First-principles data

bare Ir(111) slab, Cl atom (bonded to In) of intact adsorbed InCl3, coverage 0.98 × 10¹⁴ cm⁻² by r2SCAN ΔSCF on r2SCAN+rVV10 geometries (remark: not checked against measurements; at best metastable, as a reacted form is lower) => Cl 2p3/2 BE shift, initial-state part (adsorbate-free surface WF added, reference: Cl bonded to In in gas-phase InCl₃) -0.69 eV